Calculated properties

- amorphous 1:3:2 indium-gallium-zinc oxide, O atom (bonded to 2 Ga and 2 Zn; 2.64 Å from the defect) at interstitial H (charge -1; as H on metal; nearest metals Zn at 1.6 Å, Ga at 1.9 Å, Ga at 2.7 Å, Zn at 2.7 Å and Zn at 3.6 Å): r²SCAN (remark: not checked against measurements; a learned potential made the glass; usually not the lowest form at this charge; without the cell's charged background, about 0.2 eV higher per unit of positive charge; with the core hole its sign may differ) ΔE_B(O 1s, initial state) with respect to the pristine-film O average 0.39 eV, O 1s binding energy shift in the initial-state approximation, relative to the same atom without the defect -0.59 eV